DFT results

crystal	space group	case	method	remark	result
LiNa₂F₃	P3̄m1	(0001) biaxial strain, ε = -2%	RPBE	-	mean atomic volume 11.9 Å³ per atom
SnCs₄PI₃	P6̄m2	under uniaxial strain of +1.5% in the [0001] direction	DFT-PBE	-	uniaxial stress (tension positive) 0.662 GPa
MnInF₄	P4̄3m	-	LDA+U	not the ground state	magnetization M 0.75 μB per atom
Os₄Al₁₃	C2/m	under uniaxial strain of -0.75% in the [100] direction	DFT-PBE	-	mean atomic volume 15.5 Å³ per atom